Q: What does r2SCAN+rVV10 give for sodium and yttrium co-doped ZnO, hexagonal BN-like polymorph with planarity enforced, 8.33% and 8.33% of cation sites respectively (fully relaxed, single Zn₄₀Na₄Y₄O₄₈ SQS)?
A: The mean Bader charge of Zn is 1.30 e, the mean Bader charge of Na is 0.85 e, the mean Bader charge of Y is 2.15 e and the mean Bader charge of O is -1.33 e.